DFT results

ZnCdSn3O8 (Cm), +1.5% uniaxial strain along [010] / r2SCAN meta-GGA / lattice constant a 10.23 Å / unit-cell parameter b 6.328 Å / c 5.384 Å / density 6.447 g/cm3 / ⟨d<sub>NN</sub>⟩ 2.050 Å / minimum first-shell coordination distance d<sub>min</sub> of Sn 2.020 Å